DFT results

At the rev-vdW-DF2 level, BHI(ads) on Cu(111) (remark: some starts fell apart, so it may be short-lived) shows a net Bader charge on the adsorbate of -0.20 e, a work function change on adsorption (one adsorbate per 0.9 nm²) of -0.29 eV and a highest harmonic wavenumber of the adsorbate of 2519 cm-1.
According to r²SCAN, an added Ru atom in a-Ta₃N₅ (charge +3, mean over cells' lowest sites) (remark: a learned potential made the glass) has a Bader charge of Ru of 1.17 e and a net spin moment of 1 μB.
At the DD-PBE0 on HSE06 geometries level, Sc on Hf's site in monoclinic HfO2 in P21/c (charge 0, spin 1/2, about C1 symmetry, nucleus: Sc with 7 O at 2.05 to 2.33 Å, part of the defect, 2.19 Å from the atom with the most spin) (remark: a lower, rearranged state exists) shows a net spin on the atom (in its Voronoi cell) of -0.009 electrons.
At the RPBE on rescaled rev-vdW-DF2 geometries level, In in place of one Si atom 3.0 Å below the Si-terminated NiSi2(111) surface (remark: the same calculation in rev-vdW-DF2 missed its lab check on pure metals) shows a substitution energy (In taken from gaseous InH3 minus 3/2 H2, Si returned to solid Si) of -0.80 eV and a segregation energy (from the like site 4.6 Å deep, negative if this site is favored) of -0.06 eV.
According to transition-state theory on r2SCAN+rVV10, the reaction Si-O + H2O → Si-OH + H-O of one molecule with one Si-O bond in a-Si₄O₅N₂ (at one 1.61 Å bond picked as typical, with the attacked Si bonded to 3 O and 1 N, and the leaving O to 2 Si at an angle of 149° to the bond) (remark: not checked against measurements; a learned potential made the glass; no tunnelling or back reaction) has a log10 of the prefactor in s⁻¹ (including the zero-point term, 25 °C) of 12.6, a log10 of the rate constant in s⁻¹ (once the molecule is beside the bond, 400 °C) of -2.9, a log10 of the rate per bond in s⁻¹ (in equilibrium with the gas at 1 bar, 400 °C) of -9.5, a log10 of the prefactor in s⁻¹ (including the zero-point term, 400 °C) of 12.2, a log10 of the rate constant in s⁻¹ (once the molecule is beside the bond, 900 °C) of 3.4 and a log10 of the rate per bond in s⁻¹ (in equilibrium with the gas at 1 bar, 900 °C) of -3.3.
At the PBEsol + Boltzmann transport with electron-phonon scattering level, full-Heusler Ni2HfSn in Fm-3m (remark: the same calculation in r2SCAN missed its lab check on Hall coefficients for a constant mean free path) shows an ordinary weak-field Hall coefficient at 295 K (negative if electron-like) of 3.25 ×10⁻¹⁰ m³/C and a phonon-limited Hall mobility at 295 K of 8.5 cm²/(V s).
According to scalar-relativistic r2SCAN, an isolated pair of neutral Li and O atoms (lowest electronic state found, spin-unrestricted) has a net number of unpaired spins (1.2 Å apart) of 1 and a net number of unpaired spins (1.3 Å apart) of 1.
At the RPBE//rev-vdW-DF2 level, the reaction Rh(EtCp)(chd)* → Rh(EtCp)* + chd* on Rh(111) (chd: 1,3-cyclohexadiene) (remark: a much lower path may exist; DFT didn't follow the whole path) shows an energy of the transition state relative to the gas-phase reactant of 3.33 eV.
At the r²SCAN level, a pair made of substitutional carbon on the oxygen site and substitutional magnesium on the zirconium site in baddeleyite (ZrO₂) (charge +4, at a 3-fold site of O, C1 symmetry, atom: the defect's C, with 3 O, 1 Mg and 2 Zr as neighbours) shows an on-site force constant (stiffest axis, with all other atoms held) of 85.3 eV/Å², an on-site force constant (middle axis, with all other atoms held) of 67.8 eV/Å² and an on-site force constant (softest axis, with all other atoms held) of 22.6 eV/Å².
At the scalar-relativistic r2SCAN level, an isolated pair of neutral Sc and Au atoms (lowest electronic state found, spin-unrestricted) shows an expectation value of S² (1.3 Å apart) of 2.01, an expectation value of S² (1.4 Å apart) of 2.01, an expectation value of S² (1.5 Å apart) of 2.01, an expectation value of S² (1.6 Å apart) of 2.01, an expectation value of S² (1.8 Å apart) of 2.00 and an expectation value of S² (2 Å apart) of 2.00.
At the LAK on r2SCAN geometries level, an In atom (bonded to 5 O; 3.33 Å from the defect) at interstitial H (charge -1; as H on metal; nearest metals Zn at 1.7 Å, Zn at 1.7 Å, Zn at 1.8 Å, Zn at 2.8 Å and In at 3.2 Å) in non-crystalline In-Zn oxide of metal composition In:Zn = 1:2 (remark: such values missed their lab check, which had only other elements; a learned potential made the glass; it may ionize in a larger cell; usually not the lowest form at this charge) shows a quadrupole coupling C_Q of ¹¹⁵In of 197 MHz.
According to r²SCAN, the (311) twin boundary in rutile SnO2 (remark: not checked against measurements; the cut leaves faces that lie above the crystal's plain ones) has a work of separation of 2.63 J/m².
According to B3LYP-D4/C-PCM, H₃O⁺-assisted cleavage of the Si–O bond by HF in water for the Si(OH)₂F-OSiH₃ cluster model of SiO₂ (3 further explicit waters, etchant at 1 mol/L, its parts already together, associative path) (remark: this method missed its lab check) has a Gibbs energy rise at 25 °C (between the two points that set ωB97M-V's barrier) of 55.1 kJ/mol.
According to r2SCAN+rVV10, the etch step SOCl2(g) → Cl (on 1 Si) + SOCl (on 1 N), with the surface's N-Si parted (SOCl2 breaking its S-Cl bond) on bare β-Si3N4(10-10) (1.32 nm² cell) (remark: not checked against measurements; no saddle was found) has an activation barrier (from the start of the path) of 0.00 eV.
According to r2SCAN on PBEsol geometries, randomly placed interstitial N atoms in Al3Sc in Pm-3m (2.9 per 100 lattice sites) has a rough share of the projected density of states at the Fermi level (on Sc) of 66 %, a rough share of the projected density of states at the Fermi level (on Al) of 31 % and a rough share of the projected density of states at the Fermi level (on N) of 2 %.
According to r2SCAN-D4//ωB97X-D3(BJ), the gas-phase dissociative ionization e⁻ + GeMe3(OCH2CF3) → GeMe2(OCH2CF3)⁺ + CH3 + 2 e⁻ (remark: not checked against measurements) has a thermochemical threshold energy at 0 K of 9.62 eV.
According to ωB97M-V//r2SCAN+rVV10, the reaction H* + H* → H2(g) (recombinative desorption) at neighbouring atoms of two dimers in one row (Si-H and Si-H) on H-covered Si(001)-(2×1) whose reaction site has one C atom directly underneath (2.36 nm² cell) (remark: r2SCAN+rVV10 missed its lab check on barriers) has an activation barrier of 3.29 eV and a reverse barrier (from the adsorbed products) of 0.57 eV.
According to RPBE on r2SCAN geometries, vacancy-mediated migration of ruthenium in TaN in P6̄m2, no. 187 (on N's site, paired with a vacancy of N) (remark: not checked against measurements; activation energies built on it missed their lab check) has a migration barrier (within the (001) plane) of 3.69 eV, a upper bound on the migration barrier (in all three dimensions) of 4.59 eV and a top of the highest hop in which the guest moves (above the lowest guest-vacancy pair) of 1.71 eV.
At the detailed balance with unit sticking on r2SCAN+rVV10//rev-vdW-DF2 level, Ni/Si-terminated NiSi(111) with adsorbed SiH₂I₂ (remark: the same calculation in rev-vdW-DF2 missed its lab check on binding energies; some starts fell apart, so it may be short-lived) shows a log10 of the desorption rate constant in s⁻¹ (200 °C) of 9.6, a log10 of the desorption rate constant in s⁻¹ (300 °C) of 10.7 and a log10 of the desorption rate constant in s⁻¹ (400 °C) of 11.5.
At the r2SCAN-D4//ωB97X-D3(BJ) level, gaseous CoOCl2 (name: dichlorooxocobalt) (remark: not checked against measurements; the double hybrid and the other functionals disagree) shows an adiabatic electron affinity of 3.93 eV.
At the r²SCAN level, GaN (P63mc) with Ge on 1.39% of the Ga sites (6.1×10²⁰ cm⁻³) (periodic array of neutral dopants, at the undoped r2SCAN lattice, no spin-orbit coupling) (remark: not checked against measurements) shows a Fermi level above the conduction band edge of 0.964 eV.
According to PBEsol on rescaled r2SCAN geometries, N trapped at a vacancy in Mo in Im-3m (remark: not checked against measurements) has a log10 of the vacancies per host atom needed to trap half of the N (100 °C) of -26.5, a log10 of the vacancies per host atom needed to trap half of the N (400 °C) of -14.7 and a log10 of the vacancies per host atom needed to trap half of the N (800 °C) of -9.3.
At the harmonic transition-state theory on r2SCAN+rVV10//rev-vdW-DF2 level, the reaction Ti(CH2)* → Ti* + CH2* on Si-terminated TiSi(210) (axes b < c < a) (remark: the same calculation in rev-vdW-DF2 missed its lab check on barriers) shows a log10 of the forward rate constant in s⁻¹ (200 °C) of 8.1, a log10 of the forward rate constant in s⁻¹ (300 °C) of 9.0, a log10 of the forward rate constant in s⁻¹ (400 °C) of 9.7 and a log10 of the backward rate constant in s⁻¹ (300 °C, per site at unit coverages) of 11.3.
At the optB88-vdW//rev-vdW-DF2 level, SiClI adsorbed on δ-Ni₂Si(100) (b < a < c setting) with Ni termination (remark: the same calculation in rev-vdW-DF2 missed its lab check; an adsorbate has partly split) shows a formation energy (against HCl(g), SiH4(g), HI(g) and H2(g)) of -3.38 eV.
According to rev-vdW-DF2//r2SCAN+rVV10, the reaction HF(g) → HF(surface, split or whole) on restructured a-Ta₂O₅ with OH groups after adsorption of 6.3 HF molecules per nm² (1.27 nm² cell) (remark: not checked against measurements; a rebuilt layer, which a real surface needn't reach; one patch of a glass that a learned potential made) has a mean reaction energy (from zero up to this coverage) of -1.12 eV and a mean reaction energy (from 4.7 per nm² up to this coverage) of -0.99 eV.
At the r²SCAN level, an In atom (bonded to 5 O; 2.97 Å from the defect) at interstitial H (charge +1; as a hydroxyl; nearest metals In at 2.6 Å, In at 2.7 Å, Ga at 2.9 Å, In at 3.0 Å and Ga at 3.1 Å) in amorphous multicomponent oxide with In, Ga and Zn cations in a mole ratio of 3:1:2 (remark: not checked against measurements; a learned potential made the glass; without the cell's charged background, about 0.2 eV higher per unit of positive charge; with the core hole its sign may differ) shows an initial-state In 1s binding-energy shift (relative to its element's mean in the defect-free film) of 0.26 eV and an initial-state In 1s binding-energy shift (relative to the same atom without the defect) of 0.15 eV.
At the r2SCAN+rVV10 level, substitutional Ti on the Mo site next to Te vacancy in freestanding 2H-MoTe₂ monolayer (remark: such values missed their lab check) shows a transition level above valence band (+1/0) of -0.11 eV, a transition level below conduction band (+1/0) of 1.28 eV, a transition level relative to the vacuum level (+1/0) of -5.19 eV, a transition level above valence band (0/-1) of 0.54 eV, a transition level below conduction band (0/-1) of 0.63 eV and a transition level relative to the vacuum level (0/-1) of -4.53 eV.
According to r²SCAN, an O vacancy with added 2 H near the interface of amorphous Al2O3 on amorphous InGaZn4O7 (1.9 Å into the amorphous Al2O3 from interface 1) (remark: one site in one model; one charge is only metastable; the passivant doesn't stay bonded at the defect; its depth differs with its charge; the same calculation in HSE06 missed its lab check) has a transition level above valence band of amorphous InGaZn4O7 (+4/+2) of 1.49 eV.
At the scalar-relativistic CCSD(T) level, an isolated pair of neutral F and Pt atoms (lowest electronic state found, relative to the separate atoms) (remark: not checked against measurements; lacks spin-orbit coupling, which matters here) shows an interaction energy (0.8 Å apart) of 186.5 eV, an interaction energy (0.9 Å apart) of 111.7 eV, an interaction energy (1 Å apart) of 66.60 eV, an interaction energy (1.1 Å apart) of 38.47 eV, an interaction energy (1.2 Å apart) of 20.92 eV and an interaction energy (1.3 Å apart) of 10.16 eV.
At the r2SCAN+rVV10 level, the etch step (*NH)2(*O)SiF + H2O(g) → (*NH)(*O)SiF(OH) + *NH2 (H2O breaking the Si-N back bond) on amorphous Si₂N₂O with surface concentrations [NH₂] = 1.7 nm⁻², [OH] = 3.4 nm⁻² and [NH] = 3.4 nm⁻² (at the Si that starts bonded to F at 1.59, O at 1.64, N at 1.69 and N at 1.71 Å, whose 1.71 Å bond breaks, 1.18 nm² cell) (remark: not checked against measurements; its edge-sharing tetrahedra may be unusually reactive; one patch of a glass that a learned potential made; one site of one small amorphous model; the surface is metastable, as it has a lower form) shows a reaction energy (from the separated reactants to the product) of -1.07 eV.
At the ωB97M-V/SMD//B3LYP-D4 with 12 explicit outer waters level, the aqueous equilibrium [Fe(C2H7O7P2)(H2O)4]²⁺ + H2O ⇌ [Fe(C2H6O7P2)(H2O)5]⁺ + H⁺ (ligand, in any protonation state: 1-hydroxyethane-1,1-diphosphonate) (remark: this method missed its lab check; the method's mean absolute error on like measurements is 1.6 log units) shows a pKa at 25 °C of 2.4 and a standard Gibbs energy of reaction at 25 °C of 13.8 kJ/mol.
According to rev-vdW-DF2//r2SCAN+rVV10, InCp adsorbed on α-cristobalite SiO2(101) with 4.9 single silanols per nm² (coverage 0.61 per nm², intact) (remark: the same calculation in r2SCAN+rVV10 missed its lab check) has an adsorption energy (negative if bound) of -0.56 eV.